r2SCAN gives the calcium iron cobalt carbide CaFeCoC2 [I-4m2, #119] an elastic constant (C11) of 353 GPa, an elastic constant (C12) of 110 GPa, an elastic constant (C13) of 60.3 GPa, an elastic constant (C33) of 195 GPa, an elastic constant (C44) of 35.4 GPa and an elastic constant (C66) of 189 GPa.

r2SCAN predicts that Y6ScZn2 intermetallic [C2/m, #12] has an elastic constant (C44) of 31.2 GPa, an elastic constant (C55) of 12.9 GPa, an elastic constant (C66) of 37.4 GPa, an elastic constant (C15) of -8.2 GPa, an elastic constant (C25) of 2.3 GPa and an elastic constant (C35) of 2.3 GPa.